Computed values

| crystal | space group | case | method | result | measured |
|---|---|---|---|---|---|
| ordered Rb0.5Cs0.5NaSe0.5S0.5 | Imm2, orthorhombic | - | r2SCAN+SOC | formation energy from the elements -1.30 eV atom⁻¹ | - |
| ordered NaMgP0.5Sb0.5 | P4mm, tetragonal | - | DFT-r2SCAN | CBM effective mass 0.29 m_0 | - |
| zinc-blende aluminum antimonide | - | - | HLE17 | calculated lowest direct bandgap 1.595 eV | smallest direct gap = 2.2 eV |
| Mg2ZrPt4Ge | P4/mmm, tetragonal | - | DFT-r2SCAN | mean atomic volume 16.3 Å^3/atom | - |
| SnGe2 | P-3m1 | -1% biaxial strain in the (0001) plane | DFT-PBEsol | mean atomic volume 26.3 Å^3/atom | - |
| NiCuIn | Amm2, orthorhombic | - | SevenNet-l3i5 (machine-learned potential) | mean atomic volume 16.5 Å^3/atom | - |
| ScAlSi | Cmcm, orthorhombic | - | r2SCAN-L | mean atomic volume 17.0 Å^3/atom | - |
| Al3Ga5Si4O20 | P1 | - | SevenNet-0 (machine-learned potential) | transverse sound velocity v_t of the polycrystalline aggregate 3.912 km/s; θ_D^el 568.0 K | - |